Simulation summary

DFT-r2SCAN gives Zr2PtZn [P4/mmm] a reflectance (450 nm) of 44 %, a reflectance (550 nm) of 56 %, a reflectance (633 nm) of 59 % and a reflectance (650 nm) of 59 %.
DFT-r2SCAN predicts that Ca4Au3As [I4/mmm] has an electrons per atom (filled shells, Au 5d) of 9.9, a band centre from the Fermi level (filled shells, Au 5d) of -4.74 eV, an electrons per atom (filled shells, As 4s) of 1.8, a band centre from the Fermi level (filled shells, As 4s) of -10.71 eV, an electrons per atom (filled shells, As 4p) of 4.8 and a band centre from the Fermi level (filled shells, As 4p) of -2.40 eV.
DFT-r2SCAN predicts that BaRh2Sn3 [Cmcm] has an interband ε2 (3 eV) of 9.8 and an interband ε2 (5 eV) of 9.1.
DFT-r2SCAN gives La5Pb3 [P63/mcm] a shear modulus of 24.8 GPa, a Young's modulus of 63.2 GPa, a Poisson ratio of 0.27, a density of 7.68 g/cm³, a hydrostatic bulk modulus of 45.7 GPa and a universal anisotropy index of 0.08.
DFT-r2SCAN predicts that Ca3Ag4Al4 [I-43m] has a unscreened plasma energy of free electrons of 2.93 eV, a lowest plasmon of 10.97 eV, a plasmonic quality −ε1/ε2 at 633 nm of 0.25, a sunlight absorbed by an opaque piece of 39 %, a daylight through a 10 nm film of 22 % and a mean interband ε2 from 800 to 2500 nm of 33.
r2SCAN+rVV10 shifted to the HSE06 gap predicts that Sc3SeI4Cl3 [P3m1] has a refractive index at long wavelengths of 2.16, an electronic permittivity of 4.68, a refractive index at 589 nm of 2.30, a birefringence at long wavelengths of 0.122, a birefringence at 589 nm of 0.170 and an onset of direct absorption at 1 per μm of 2.86 eV.
DFT-r2SCAN predicts that CrMnAs [P4/nmm] has a net moment of 0.00 μB per atom.
DFT-r2SCAN predicts that Ce2Cu2O2TeSe [P4mm] has a sizes of spin moments (with spin-orbit coupling, Ce) of 0.92 μB and a net spin moment (with spin-orbit coupling) of 1.98 μB per formula unit.